DFT results

formula	space group	theory	average volume per atom [Å^3/atom]
AlAsCa2Ge	P2_1/m	r2SCAN+rVV10	24